{"formula": "wurtzite AlN co-doped with Mg (25% of cation sites) and Ta (12.5% of cation sites)", "case": "single-domain (0001) epitaxial film, +2% biaxial strain, alloy modeled by one Al30Mg12Ta6N48 SQS", "xc": "LDA", "remark": "not checked against measurements", "elastic constant C11 [GPa]": 283, "elastic constant C12 [GPa]": 121, "elastic constant C13 [GPa]": 121, "elastic constant C33 [GPa]": 146, "elastic constant C44 [GPa]": 103}